Computed values

[optB86b-vdW] cubic Mg₂Sn: calculated band gap = 0.00 eV; vs measured: band gap 0.35 eV (antifluorite, 0 K)
[PET-OMat-S (machine-learned potential)] TiTaGeSi₃ [C222, no. 21]: bulk modulus = 154 GPa
[SevenNet-0 (machine-learned potential)] MnCoAs₄ [P2/m, no. 10]: lowest optical phonon at the zone centre (negative if imaginary) = 76.08 cm⁻¹
[GGA-PBEsol] AgBiPCl, sheet, +2% biaxial strain in its plane (remark: doubtful: the gap is so narrow that the bands may be inverted): hole mass (harmonic mean over directions) = 0.157 m_e
[revPBE] Pb2GeSn [Pmm2]: density of states within about 0.2 eV of the Fermi level = 0.237 states/eV per atom
[WC] AuCuSn₂ [Pnnm, no. 58]: formation energy = -0.07 eV/atom
[GGA-PBEsol] Zr4In2BO [P-3m1], at 6 GPa: volume = 17.3 Å³/atom
[rSCAN] Ni₄MgSi [P-6m2, no. 187], at a pressure of 10 GPa: density of states within about 0.2 eV of the Fermi level = 0.557 states/eV per atom